optPBE-vdW run on rhombohedral LiPtZr3Hf3 (R3) finished: E_form = -0.1 eV per atom